When the (001) Al3Os2 surface (space group I4/mmm, no. 139) (Al termination above Os) is calculated with DFT (r2SCAN), the work function Φ is 3.2 eV.

When the (100) surface of Pd5AuGe (space group P4/mmm) (ending in Pd2Au over Pd3Ge) is calculated with DFT (r2SCAN), the work function Φ is 4.8 eV.

When the (100) surface of Co2TiGe (space group Fm-3m) (ending in 2 Co over TiGe) is calculated with DFT (r2SCAN), the work function Φ is 4.1 eV.

When the (10-10) AsPdSr surface (space group P63/mmc, no. 194) (half a layer of Sr termination above PdAs) is calculated with DFT (r2SCAN), the work function Φ is 2.6 eV.

When the (101) Au2GaLaSn surface (space group P4/nmm, no. 129) (2 La termination above AuGa) is calculated with DFT (r2SCAN), the work function Φ is 2.5 eV.

When the (0001) Bi3CuZr5 surface (space group P63/mcm, no. 193) (Zr3Bi3 termination above Zr2Cu) is calculated with DFT (r2SCAN), the work function Φ is 3.7 eV.

When the (100) La2NiRhZn4 surface (space group Amm2, no. 38) (half a layer of Zn termination above LaNi) is calculated with DFT (r2SCAN), the work function Φ is 3.5 eV.

When the (001) CrRh2Te4 surface (space group C2/m, no. 12) (Te termination above Rh) is calculated with DFT (r2SCAN), the work function Φ is 5.0 eV.